First-principles data

## GeSiO4 [P1], P1 order with 25% unlike pairs
DFT-PBE results
remark: doubtful: the cells may differ in a second way, such as a distortion that only some of them made, so their differences needn't come from the stated change
crystallographic density D_x: 2.804 g/cm^3
mean nearest-neighbour distance: 1.682 Å

## ZnN4H8Br2 [C2/m], -1% biaxial strain in the (001) plane
DFT-r2SCAN results
remark: doubtful
directional harmonic mean hole mass ⟨1/m_h*⟩⁻¹: 1.211 m₀

## cubic perovskite CsSnF3
PBE+SOC results
calculated VBM–CBM gap: 0.84 eV

## hafnium zirconium oxide HfZr3O8 [I-42m], +0.5% uniaxial strain along [001]
SevenNet-0+D3(BJ) (machine-learned potential) results
volume per atom: 11.4 Å³/atom